With DFT-HSE06, we obtain for calcite-type iron(III) borate a theoretical Eg^dir of 3.67 eV, a D_calc of 4.25 g cm⁻³ and an energy relative to the most stable decomposition products of 2 meV atom⁻¹. As measured, FeBO3 (R-3c) has a density of 4.28 g/cm³ (trigonal, 298 K, X-ray density).

Calculations on the zirconium phosphide Zr3P (No. 86) with DFT-r2SCAN yield a shear modulus G of 69 GPa and a modulus of elasticity of 176 GPa.

With r2SCAN+rVV10, we obtain for Bi3O2S3 (No. 64) a total magnetic moment per atom of 0.00 μ_B/atom.

With r2SCAN+rVV10, we obtain for the (011) surface plane of barium hafnium selenide BaHfSe3 (No. 2) an ionization potential of 4.55 eV.

With DFT-HSE06, we obtain for ordered Mg0.5Cd0.5SnP2 (No. 82) (carriers: holes) a HSE06 hole effective mass along the lightest direction of 0.53 mₑ, a largest principal hole effective mass (HSE06) of 0.61 mₑ, an assured DOS mass md* for holes from HSE06 of 0.68 mₑ, a HSE06 hole complexity factor of 1.3, an assured valence-band Fermi surface complexity factor Nv*K* from HSE06 of 1.3 and a minimum vertical separation between the two highest valence bands near the VBM (HSE06) of 0.01 eV.

Calculations on the cesium silver telluride CsAgTe3 (No. 15) with DFT-r2SCAN yield a total magnetic moment per atom of 0.00 μ_B/atom.

Calculations on a (001)-oriented intermetallic CaSc4Au5 surface (No. 123) with DFT-r2SCAN yield an electron work function of 2.46 eV.

With r2SCAN+rVV10, we obtain for intermetallic Hg7Cd4 (No. 187) (remark: with most of the surface rearranged) an elongation of the Wulff shape of 1.01, a flatness of the equilibrium crystal habit of 1, an area-averaged γ of the equilibrium crystal shape (ECS) of 0.55 J m⁻², a formation energy of a 5-nanometer particle of 0.110 eV/atom and a Wulff shape sphericity Ψ of 0.97.

Calculations on Ca2HfO4 (Pbca) with DFT-r2SCAN yield a formation enthalpy of -3.49 eV/atom.

With DFT-r2SCAN, we obtain for the lanthanum cobalt bromide La4CoBr5 (No. 12) a D_calc of 5.00 g cm⁻³, an energy relative to the most stable decomposition products of 12 meV atom⁻¹, a cohesive energy of 4.34 eV/atom and a DOS(EF) of 0.36 per eV per atom.

With DFT-r2SCAN, we obtain for K2Sr3Br8 (C2) an average volume per atom of 38.4 Å³ per atom.

With r2SCAN+rVV10, we obtain for Zn3O(SO4)2 (C2/c) a D_calc of 4.02 g cm⁻³, an energy relative to the most stable decomposition products of 16 meV atom⁻¹ and a cohesive energy of 4.21 eV/atom.

Calculations on InTe2Se (No. 14) with r2SCAN+rVV10 yield a total magnetic moment per atom of 0.00 μ_B/atom.

Calculations on a (111)-oriented half-Heusler SnPdTi surface with DFT-r2SCAN yield an E_surf of 1.63 J m⁻².

Calculations on a neutral O vacancy defect in lead bismuth nickel oxide PbBi2NiO6 (No. 14) (O-rich) with r2SCAN+rVV10 yield a formation energy E_f of 1.59 eV.

Calculations on the terbium palladium germanide TbPdGe (No. 62) with DFT-r2SCAN yield a formation enthalpy of -1.05 eV/atom.